Crystal & System & Theory & Remark & r(Co···N) of the scissile bond in the transition structure [Å] & q$_{Bader}$(ads) at the TS [e] & ZPVE correction to the forward barrier height [eV] \\
\hline
the reaction Co(CO)3(NO)* → Co(CO)3* + NO* on Co/Si-terminated CoSi(100) precovered with 5.1 CH3 per nm² & 1.17 nm² cell & rev-vdW-DF2 & the barrier may be too high, as the path starts above the reactants' lowest state; the saddle has no imaginary mode on a rigid slab; the surface itself rearranges; the layer rearranges into a higher form than its reference, and a lower one may exist; further bonds break past the saddle & 2.03 & -1.92 & -0.03 \\